{"formula": "NaAgC2", "sg": "P4/mmm, #123", "xc": "AFQMC", "cohesive energy per atom [eV/atom]": 4.406}
{"formula": "Ag5Cu4", "sg": "P31m, #157", "case": "neutral vacancy on the Ag sublattice (V_Ag) (next to 6 Ag and 6 Cu), supercell of 27 atoms, under silver-rich conditions", "xc": "DFT-HSE06", "remark": "doubtful: it includes the strain energy of another functional's geometry", "formation energy E_f [eV]": 0.70}
{"formula": "InSe3", "sg": "P1, #1", "xc": "optB88-vdW", "me* [mₑ]": 0.29}
{"formula": "Ba2WO3F4", "sg": "Cc, #9", "case": "P at the O position (P_O) (site 2 of 3), site fraction 1/12", "xc": "DFT-HSE06", "substitution energy [eV]": 6.38}
{"formula": "Ca4Zn3Cd", "sg": "Fmmm", "xc": "N12", "calculated band gap Eg [eV]": 0.00}
{"formula": "CaSn4Se5", "sg": "Immm, #71", "case": "neutral vacancy on the Se sublattice (V_Se) (site 1 of 3), 30-atom supercell", "xc": "DFT-PBEsol", "calculated HOMO-LUMO gap [eV]": 0.017}
{"formula": "ordered Zr0.5Ti0.5Sb", "sg": "P2_1, #4", "case": "neutral Ti self-interstitial (Ti_i), 32-atom supercell", "xc": "DFT-PBEsol", "electronic density of states near the Fermi level (within about 0.4 eV) [states/eV per atom]": 0.628}
{"formula": "RbKC2", "sg": "Pnma", "case": "(010) surface, 11.4 Å film", "xc": "DFT-HSE06", "calculated smallest valence-to-conduction band gap at the same k-point [eV]": 3.583}
{"formula": "Ti4Sn2CP", "sg": "P-3m1, #164", "case": "Si at the C position (Si_C), site fraction 1/4", "xc": "DFT-PBEsol", "electronic density of states near the Fermi level (within about 0.4 eV) [states/eV per atom]": 0.633}
{"formula": "Au4InBiSb2", "sg": "I4/mmm, #139", "case": "neutral vacancy on the Sb sublattice (V_Sb), 32-atom supercell", "xc": "DFT-r2SCAN", "mean outward relaxation of the nearest neighbours around the defect [Å]": -0.551, "greatest distance moved by any host atom [Å]": 1.427}
{"formula": "ZrVSe4", "sg": "P2_1, #4", "xc": "DFT-HSE06", "remark": "doubtful: it includes the strain energy of another functional's geometry", "heat of formation [eV/atom]": -1.02}
{"formula": "TiCoNi4Al4(010) surface", "sg": "Cm, #8", "case": "film 6.1 angstroms in thickness", "xc": "DFT-PBEsol", "electronic density of states near the Fermi level (within about 0.2 eV) [states/eV per atom]": 0.673}